Calculated properties

When Ga<sub>2</sub>SnO<sub>4</sub> (space group Ama2) is calculated with HSE, the calculated smallest direct gap is 4.22 eV and the calculated fundamental gap including spin–orbit effects is 4.15 eV.

We ran HSE on MgTaIrZn (space group F-43m) and found that its calculated smallest direct gap is 1.95 eV and its calculated fundamental gap including spin–orbit effects is 1.43 eV.